Simulation summary

Task: estimate the DFT (r2SCAN) result for AuCNb$_2$ [R-3m, #166] (biaxial ε$_∥$ = +1%, (10-10) plane) (remark: without LO-TO splitting).
Answer: highest Γ-point phonon frequency 642 1/cm

Task: estimate the PET-OMat-S (machine-learned potential) result for HfNZr$_2$ [C2, #5].
Answer: incompressibility 140 GPa

Task: estimate the SevenNet-0 (machine-learned potential) result for Ag$_2$CdGeS$_3$Se [Cm, #8].
Answer: formation energy -0.3 eV per atom

Q: What does vdW-DF2 give for Br$_2$CsFGe [P2$_1$/m, #11]?
A: The m$_h$* (harmonic average over directions) is 1.197 m₀.

Q: What does HSEsol give for HfPt$_5$ [Cmmm, #65]?
A: The computed E$_{gap}$ is 0.0 eV.

Q: What does DFT-PBEsol give for CuNiSiSr [P-6m2, #187]?
A: The incompressibility is 78 GPa.

Q: What does DFT (r2SCAN) give for AuTa [Cmme, #67]?
A: The resistivity ρ at 300 K is 17 micro-ohm cm.

Task: estimate the SG4 result for CaCu$_2$Ge$_2$Y [P-3m1, #164] (remark: without LO-TO splitting).
Answer: highest Γ-point phonon frequency 231 1/cm

Task: estimate the LAK result for AuCa$_2$P$_2$Pt [P-6m2, #187] (biaxial ε$_∥$ = +3%, (001) plane).
Answer: computed E$_{gap}$ 0.0 eV

Q: What does DFT-PBEsol give for F$_6$SrTe [Fm-3m, #225]?
A: The V/N is 22 Å3/atom.

Q: What does DFT-PBEsol give for H$_3$LiZn [R-3c, #167]?
A: The electron effective mass m* is 0.40 m₀.

Task: estimate the sX-LDA result for AlLiPdTi [F-43m, #216] (fixed LiZrPdAl cell).
Answer: computed lowest direct bandgap 0.969 eV

Task: estimate the r2SCAN+rVV10 result for M-type LuTaO4 [C2/c] (-1% uniaxial strain along [001]).
Answer: computed E$_{gap}$ 4.6 eV

Task: estimate the r2SCANh result for Li4SrAs2 [R-3m] (on the lattice of Li4SrP2).
Answer: computed E$_{gap}$ 1.6 eV

Q: What does hybrid DFT (HSE06) give for SrAg2SiTe4 [I222]?
A: The electron effective mass m* is 0.33 m₀.

Task: estimate the HISS+SOC result for Au$_2$PRbSe$_4$ [I222, #23].
Answer: lowest optical-branch frequency at the BZ center (negative for an imaginary mode) 18.72 1/cm

Task: estimate the AM05 result for Br$_2$Pb$_3$S$_2$ [C2/m, #12].
Answer: m$_h$* (harmonic average over directions) 0.380 m₀

Task: estimate the PET-MAD-S 1.6 (machine-learned potential) result for MgPtZn [Pm, #6].
Answer: Voigt–Reuss–Hill shear modulus 39.93 GPa, polycrystalline Young's modulus (Hill) 106.4 GPa, ν$_{VRH}$ 0.332, longitudinal wave velocity of the polycrystalline aggregate 3.928 km/s, speed of sound (shear waves, polycrystal) 1.969 km/s and elastic Debye temperature θ$_D$ 264.8 K

Q: What does DFT-PBEsol give for B$_2$Pt$_6$Y [P6/mmm, #191]?
A: The incompressibility is 201 GPa.

Task: estimate the MS-PBEl result for CrMn$_3$Mo$_2$ [R-3m, #166] (biaxial ε$_∥$ = -0.5%, (0001) plane).
Answer: V/N 12 Å3/atom

Task: estimate the DFT (r2SCAN) result for Au$_2$BaS$_4$Sn [I222, #23].
Answer: computed lowest direct bandgap 1.519 eV

Task: estimate the PET-OMat-S+D3(BJ) (machine-learned potential) result for Al$_3$InSe$_3$Te [Cm, #8].
Answer: Voigt–Reuss–Hill shear modulus 13.43 GPa, polycrystalline Young's modulus (Hill) 33.93 GPa, highest Γ-point phonon frequency of the simulation cell 421.8 1/cm and ν$_{VRH}$ 0.264

Q: What does DFT-PBEsol give for NaRhTe$_2$ [R-3m, #166]?
A: The lowest optical-branch frequency at the BZ center (negative for an imaginary mode) is 90.39 1/cm.

Q: What does DFT-PBEsol give for Ge$_3$O$_8$Sn [Cmmm, #65]?
A: The Voigt–Reuss–Hill shear modulus is 116.0 GPa, the polycrystalline Young's modulus (Hill) is 295.4 GPa, the ν$_{VRH}$ is 0.273, the longitudinal wave velocity of the polycrystalline aggregate is 7.644 km/s and the speed of sound (shear waves, polycrystal) is 4.270 km/s.